Computed values

r²SCAN+SOC gives Mn3Rh4Al (#47) a magnetic anisotropy energy density of 0.22 MJ/m³ and a magneto-crystalline anisotropy energy E_MCA of 0.050 meV per magnetic atom.
r²SCAN+SOC gives NbFeGe (P-62m) a magnetic anisotropy energy density of 0.12 MJ/m³ and a magneto-crystalline anisotropy energy E_MCA of 0.034 meV per magnetic atom.
r²SCAN+SOC gives Zr2MoCo (P4/mmm) a magnetic anisotropy energy density of -0.080 MJ/m³ and a magneto-crystalline anisotropy energy E_MCA of -0.035 meV per magnetic atom.
r²SCAN+SOC gives Ni7Cu4Zn (#2) a magnetic anisotropy energy density of 0.12 MJ/m³, a magneto-crystalline anisotropy energy E_MCA of 0.014 meV per magnetic atom, a μ₀H_K of 1.0 T, a magnetic hardness parameter √(K/(μ₀M_s²)) of 1.31 and an upper limit of the energy product of 18 kJ/m³.
r²SCAN+SOC predicts that Y3MnGa12 (#123) has a magnetic anisotropy energy density of -0.0094 MJ/m³ and a magneto-crystalline anisotropy energy E_MCA of -0.017 meV per magnetic atom.
r²SCAN+SOC gives V2CrFe (#123) a magnetic anisotropy energy density of 0.072 MJ/m³ and a magneto-crystalline anisotropy energy E_MCA of 0.0057 meV per magnetic atom.
r²SCAN+SOC gives CrPd4PtP (#123) a magnetic anisotropy energy density of 1.35 MJ/m³, a magneto-crystalline anisotropy energy E_MCA of 0.88 meV per magnetic atom, a μ₀H_K of 8.5 T, a magnetic hardness parameter √(K/(μ₀M_s²)) of 3.25 and an upper limit of the energy product of 32 kJ/m³.
r²SCAN+SOC gives Rh5Pt6Cu (Immm) a magnetic anisotropy energy density of 1.77 MJ/m³, a magneto-crystalline anisotropy energy E_MCA of 0.38 meV per magnetic atom, a μ₀H_K of 14 T, a magnetic hardness parameter √(K/(μ₀M_s²)) of 4.58 and an upper limit of the energy product of 21 kJ/m³.
r²SCAN+SOC gives CoIrGaAl (#99) a magnetic anisotropy energy density of 0.021 MJ/m³ and a magneto-crystalline anisotropy energy E_MCA of 0.0065 meV per magnetic atom.
r²SCAN+SOC predicts that HfFeAl (#74) has a magnetic anisotropy energy density of 0.47 MJ/m³, a magneto-crystalline anisotropy energy E_MCA of 0.14 meV per magnetic atom, a μ₀H_K of 3.3 T, a magnetic hardness parameter √(K/(μ₀M_s²)) of 2.18 and an upper limit of the energy product of 25 kJ/m³.
r²SCAN+SOC predicts that VMoCoPt (Pmmm) has a magnetic anisotropy energy density of 0.17 MJ/m³ and a magneto-crystalline anisotropy energy E_MCA of 0.059 meV per magnetic atom.
r²SCAN+SOC predicts that Ni5Pt4Au (#123) has a magnetic anisotropy energy density of 1.74 MJ/m³, a magneto-crystalline anisotropy energy E_MCA of 0.29 meV per magnetic atom, a μ₀H_K of 8.5 T, a magnetic hardness parameter √(K/(μ₀M_s²)) of 2.87 and an upper limit of the energy product of 53 kJ/m³.
r²SCAN+SOC gives Fe2Pt9Ga (#123) a magnetic anisotropy energy density of 0.33 MJ/m³ and a magneto-crystalline anisotropy energy E_MCA of 0.18 meV per magnetic atom.
r²SCAN+SOC predicts that FeIr6Ga (#123) has a magnetic anisotropy energy density of -14.3 MJ/m³ and a magneto-crystalline anisotropy energy E_MCA of -10 meV per magnetic atom.
r²SCAN+SOC gives La4CoAg3 (#123) a magnetic anisotropy energy density of 0.054 MJ/m³ and a magneto-crystalline anisotropy energy E_MCA of 0.071 meV per magnetic atom.
r²SCAN+SOC gives Fe4Co3Ir (#123) a magnetic anisotropy energy density of 0.10 MJ/m³ and a magneto-crystalline anisotropy energy E_MCA of 0.0087 meV per magnetic atom.